[r²SCAN+rVV10] alpha-cristobalite SiO2 (101) surface carrying 4.9 × 10¹⁴ single silanols/cm², gain peak (mostly the antisymmetric Si-O stretch of O bonded to two Si) in the infrared difference spectrum (after less before, reacting groups only, field normal to the surface, 20 cm-1 line width) of the step O-H* + Si(nPr)(OMe)3 → O-Si(nPr)(OMe)2* + MeOH, 1.6 nm² cell (remark: not checked against measurements; the product may have lower forms): gain in integrated IR intensity per cell, taken as that of one line of matching height = 220 km/mol
[r²SCAN+rVV10] 2×1-reconstructed (100) face of silicon with one hydrogen atom chemisorbed on every dimer atom, gain peak (mostly the antisymmetric C-H stretch of CH3 bonded to N) in the infrared difference spectrum (after less before, reacting groups only, field normal to the surface, 20 cm-1 line width) of the step Si-H* + Hf(NEtMe)4 → Si-Hf(NEtMe)3* + HNEtMe, 1.2 nm² cell (remark: not checked against measurements; this method's intensities are noisy on Si and Ge, and weak ones by twofold or more; the product may have lower forms): gain in integrated IR intensity per cell, taken as that of one line of matching height = 43 km/mol
[r²SCAN+rVV10] clean β-Si3N4(0001) slab, gain peak (mostly the rock of CH3 bonded to C; the higher in wavenumber of 2 such) in the infrared difference spectrum (after less before, reacting groups only, field normal to the surface, 20 cm-1 line width) of the step Hf(NEtMe)4 → Hf(NEtMe)3* + NEtMe*, 1.5 nm² cell (remark: not checked against measurements; the product may have lower forms): gain in integrated IR intensity per cell, taken as that of one line of matching height = 4.8 km/mol